Calculated properties

We ran DFT-r2SCAN on Al2Cu2O5 in C2/c and found that its density is 4.92 g/cm3, its energy above the convex hull of competing phases is 115 meV per atom and its atomisation energy per atom is 5.31 eV atom⁻¹.
When Fe2RhTa in P4/mmm is calculated with DFT-r2SCAN, the density is 12.11 g/cm3, the energy above the convex hull of competing phases is 46 meV per atom, the atomisation energy per atom is 5.91 eV atom⁻¹ and the density of states at the Fermi level is 0.39 per eV per atom.
When MoSeF7 in P-1 is calculated with r²SCAN+U+rVV10, the density is 3.72 g/cm3 and the energy above the convex hull of competing phases is 57 meV per atom.
When Fe4Ge3 in P21/m is calculated with DFT-r2SCAN, the density is 7.42 g/cm3, the energy above the convex hull of competing phases is 61 meV per atom, the atomisation energy per atom is 4.32 eV atom⁻¹ and the density of states at the Fermi level is 0.44 per eV per atom.
When CuH6RaRh in C2/m is calculated with r²SCAN+rVV10, the density is 5.98 g/cm3, the energy above the convex hull of competing phases is -6 meV per atom and the atomisation energy per atom is 3.21 eV atom⁻¹.
We ran DFT-r2SCAN on CGa7 in P-3m1 and found that its density is 6.20 g/cm3, its energy above the convex hull of competing phases is 224 meV per atom, its atomisation energy per atom is 3.21 eV atom⁻¹ and its density of states at the Fermi level is 0.31 per eV per atom.
We ran DFT (LDA) on HPTh in P63/mmc and found that its density is 8.79 g/cm3 and its energy above the convex hull of competing phases is -153 meV per atom.
When barium orthoborate in R-3m (spin-paired calculation) is calculated with DFT-r2SCAN, the density is 4.92 g/cm3 and the atomisation energy per atom is 6.23 eV atom⁻¹.